Computed values

r²SCAN+rVV10 gives a (010)-oriented monoclinic strontium silver chromium telluride SrAgCrTe3 surface (space group No. 11) (4.2 Å film) a net magnetic moment μ of 0.50 μ_B/atom.

r2SCAN gives a (11-20)-oriented surface of rhombohedral CoPt3 intermetallic (space group No. 166) (13.6 Å film) a net magnetic moment μ of 0.77 μ_B/atom.

HSEsol gives the (11-20) surface of CoO (space group P63mc) (8.6 Å film) (remark: not the ground state) a net magnetic moment μ of 1.17 μ_B/atom.

MS0 gives orthorhombic Rh3Co4Ti intermetallic (space group No. 25) a net magnetic moment μ of 0.59 μ_B/atom.

rVV10 predicts that an atomically thin sheet of 2H-vanadium(IV) selenide (space group No. 194) (2 layers) has a net magnetic moment μ of 0.32 μ_B/atom.

LDA gives Fe5Co (space group P-1) a net magnetic moment μ of 2.42 μ_B/atom.

HSE06 predicts that a sheet of Sb2CrS6 (space group C2/m) (2 layers) has a net magnetic moment μ of 0.26 μ_B/atom.

r2SCAN predicts that a (11-20)-oriented trigonal strontium vanadium zinc fluoride SrVZnF6 surface (space group No. 149) (5.4 Å film) has a net magnetic moment μ of 0.33 μ_B/atom.

GAM gives Fe3Ni (space group Fm-3m) a net magnetic moment μ of 2.29 μ_B/atom.

LDA gives a (11-20)-oriented surface of hexagonal CoNi intermetallic (space group No. 187) (4.9 Å film) a net magnetic moment μ of 1.22 μ_B/atom.

SOGGA gives a (010)-oriented surface of orthorhombic Co2Pd2Ni3 intermetallic (space group No. 44) (8.8 Å film) a net magnetic moment μ of 0.95 μ_B/atom.

LDA predicts that orthorhombic vanadium tin sulfide VSnS4 (space group No. 74) has a net magnetic moment μ of 0.14 μ_B/atom.

HSE06 gives tetragonal NpAs2 (neptunium diarsenide) (space group No. 129) a net magnetic moment μ of 1.02 μ_B/atom.

HSE06 predicts that BaAu2VSe4 (space group I222) has a net magnetic moment μ of 0.12 μ_B/atom.

HSE06 predicts that a (10-10)-oriented hexagonal copper gold oxide CuAuO2 surface (space group No. 194) (7.7 Å film) has a net magnetic moment μ of 0.08 μ_B/atom.

HSE06 predicts that a (110)-oriented surface of tetragonal Co4Pt4Ni intermetallic (space group No. 139) (11.2 Å film) (remark: doubtful: the cells may be in different spin or electronic states, so their differences needn't come from the stated change) has a net magnetic moment μ of 1.23 μ_B/atom.

BLYP gives a (101)-oriented tetragonal cesium cobalt sulfide CsCo2S2 surface (space group No. 139) (7.1 Å film) a net magnetic moment μ of 0.65 μ_B/atom.

HSE06 gives a (010)-oriented surface of monoclinic CoPt2Ni3 intermetallic (space group No. 8) (6.6 Å film) a net magnetic moment μ of 1.03 μ_B/atom.

HISS predicts that orthorhombic Co4RhNiAl6 intermetallic (space group No. 44) has a net magnetic moment μ of 0.39 μ_B/atom.

r2SCAN gives tetragonal TiCo5Al4 intermetallic (space group No. 123) a net magnetic moment μ of 0.17 μ_B/atom.

PBEsol+SOC gives a (100)-oriented surface of tetragonal Ti2NiZn5 intermetallic (space group No. 139) (3.8 Å film) a net magnetic moment μ of 0.31 μ_B/atom.

LDA gives a (110)-oriented orthorhombic potassium palladium cobalt sulfide K2Pd2CoS4 surface (space group No. 69) (7.9 Å film) a net magnetic moment μ of 0.26 μ_B/atom.

HSE06 gives a (10-11)-oriented rhombohedral iron aluminum germanide Fe3AlGe surface (space group No. 166) (8.4 Å film) a net magnetic moment μ of 1.51 μ_B/atom.

HSE06 predicts that a (11-20)-oriented hexagonal zirconium chromium aluminum carbide ZrCrAlC surface (space group No. 187) (6.1 Å film) has a net magnetic moment μ of 0.63 μ_B/atom.